First-principles data

With r2SCAN, we obtain for PuSc3S4 in R-3m, no. 166 an orbital-resolved DOS at E_F for Sc 3d (eV⁻¹ per Sc atom) of 0.82, an orbital-resolved DOS at E_F for Pu 6d (eV⁻¹ per Pu atom) of 0.22, an orbital-resolved DOS at E_F for Pu 5f (eV⁻¹ per Pu atom) of 2.44 and an orbital-resolved DOS at E_F for S 3p (eV⁻¹ per S atom) of 0.064.